Calculated properties

| compound | symmetry | system | method | remark | result |
|---|---|---|---|---|---|
| a free-standing (001) film of 6 cation layers cut from antipolar orthorhombic (Pbca) HfO2 | - | indexed on a 10.0 × 5.2 × 5.0 Å cell, at -3% biaxial strain, bare | r2SCAN on r2SCAN+rVV10 geometries | not checked against measurements | specific surface energy (mean of both faces, relative to the equally strained crystal) 1.97 J m⁻²; total energy referenced to the zero-strain bulk monoclinic phase (space group P21/c) 660.1 meV per cation; ΔE_bulk of the parent crystal at the same strain vs. the strain-free m-phase (P21/c) 158.0 meV per cation; absolute vacuum-level difference between the two surfaces 0.00 eV |
| vacuum-separated Hf0.5Zr0.5O2 (110) slab containing 8 cation planes and constructed from the non-centrosymmetric orthorhombic structure (space group Pca2_1) | - | P ∥ c, alternating Hf/Zr planes, 3 O_ads (peroxo) per face per 37 Å² | one-shot HSE06 on r2SCAN+rVV10 orbitals and geometries | not checked against measurements | specific surface energy (mean of both faces, relative to the crystal and free O2 at 0 K) 2.40 J m⁻²; E_form from bulk monoclinic P21/c and free molecular O2 at 0 K 757.3 meV per cation; bulk energy difference ΔE, parent phase minus monoclinic (P21/c) phase 66.7 meV per cation; ΔE per O added as peroxide (from bare film + O2, ΔE < 0 favourable) 0.622 eV; change in ionization potential relative to the bare film (from the bulk VBM, averaged over both surfaces) 2.79 eV |
| Mo5Si3 | I4/mcm | (110) surface, outer planes as cut: Si/Mo2/Si2/Mo2 at depths of 0.0/0.1/1.1/2.1 Å, axes: 9.7 × 9.7 × 4.9 Å | optB88-vdW//rev-vdW-DF2 | not checked against measurements | specific surface energy (at mid-range chemical potentials) 2.62 J m⁻² |
| free-standing (001) slab of tetragonal (P42/nmc) ZrO2 with 3 cation layers | - | indices defined for lattice constants 3.6, 3.6, 5.2 Å, nothing adsorbed | PBEsol on r2SCAN+rVV10 geometries | not checked against measurements | specific surface energy (mean of both faces) 1.31 J m⁻²; energy with respect to the bulk monoclinic (P21/c) phase 783.0 meV per cation; bulk energy difference ΔE, parent phase minus monoclinic (P21/c) phase 78.7 meV per cation; absolute vacuum-level difference between the two surfaces 0.01 eV |